Simulation summary

| Compound | Symmetry | System | Theory | Result | measured |
|---|---|---|---|---|---|
| MgPd2Ag | I4/mmm | (114) surface | r2SCAN | specific surface energy 1.24 J/m^2 | - |
| Cu₃ErSe₃ | #148 | non-spin-polarized | r2SCAN | mass per unit volume 7.26 g cm⁻³ | Cu3ErSe3 (trigonal, Cu2Gd2/3Se2 type, P-3m1): density = 7.16 g/cm³ (X-ray) |